First-principles data

Nb₄Zr (C2/m), on the lattice of TiNb4 | HSEsol | density of states within about 0.2 eV of the Fermi level: 1.137 states/eV per atom